Crystal, Space group, Theory, Average volume per atom [Å³ per atom]
Ru3HgSiGe, I4/mmm, BEEF-vdW, 14.9